DFT results

formula, system, functional, remark, ¹⁷O quadrupolar coupling constant C_Q [MHz], electric-field-gradient (EFG) asymmetry η
amorphous oxide with a metal composition of In:Ga:Zn = 1:3:2, "O atom (bonded to 2 In, 1 Ga and 1 Zn; 3.80 Å from the defect) at an O vacancy (charge 0; the missing O was bonded to 1 In, 1 Ga and 1 Zn; nearest metals Zn at 1.5 Å, Ga at 1.6 Å, In at 2.5 Å, Ga at 3.1 Å and Ga at 3.1 Å)", r²SCAN, "such values missed their lab check; a learned potential made the glass; the sign means little, as η is near 1", -2.94, 0.92